## Si(100)-(2×1)-H phase with all dimers doubly occupied as H–Si–Si–H, gain peak (mostly the umbrella of CH3 bonded to C) in the infrared difference spectrum (after less before, reacting groups only, field normal to the surface, 20 cm-1 line width) of the step Si-H* + Ir(acac)3 → Si-Ir(acac)2* + Hacac, A_cell = 1.2 nm²
r2SCAN+rVV10 results
remark: not checked against measurements; the product may have lower forms
IR intensity gain per cell, expressed as a single line of equal peak height: 1.2 km/mol